DFT results

We ran HSE on a substitutional chlorine impurity at the sulfur site in a sheet of I1 S1 Y1 (substituted fraction x = 1/12) (remark: doubtful) and found that its work function is 3.69 eV.

We ran GGA-PBEsol on the (10-10) surface of Zr2PdAl3 (P63/mmc) (4.6 Å film) and found that its work function is 3.90 eV.

When the (100) surface of Sb5Se5S2 (C2/m) (19.7 Å film) is calculated with r²SCAN, the work function is 4.45 eV.

We ran GGA-PBEsol on the (11-20) surface of SrNbO3 (R-3c) (5.7 Å film) and found that its work function is 2.94 eV.